| Crystal | Space group | System | Functional | Remark | Emission width at 300 K (electron capture at charge 0) [eV] |
|---|---|---|---|---|---|
| α-trisilicon tetranitride | P31c, #159 | boron dopant on a silicon site, Wyckoff 6c, CN = 4 (N), d_avg = 1.73 Å | HSE06 | not checked against measurements | 0.68 |